Computed values

Formula & Space group & Case & Functional & Result \\
\hline
Sn$_{2}$Si$_{3}$C$_{4}$Ge & P3m1 & C-site N (next to 3 Si and 1 Sn), 1/16 substitution & PBE & a 3.447 Å; lattice parameter c 14.41 Å; mean dopant–neighbour distance over the 4 closest atoms 2.140 Å; volumetric strain based on volume per atom 0.273 % \\
HgZn$_{3}$S$_{2}$Se$_{2}$ & Cm & - & PBE & a 13.37 Å; b 4.043 Å; lattice parameter c 7.032 Å; β angle of the conventional unit cell 99.67 ° \\